Calculated properties

Within DFT-PBEsol, the (010) surface plane of CSi₇ (Cm) (5.4 Å film) is found to have an average nearest-neighbor distance of 2.086 Å, an extent of the slab's atomic coordinates along the surface normal of 4.548 Å and a minimum nearest-neighbour distance of 1.782 Å.